{"formula": "CaCu2Ge2", "sg": "I4/mmm", "xc": "WC", "calculated electronic band gap [eV]": 0.00}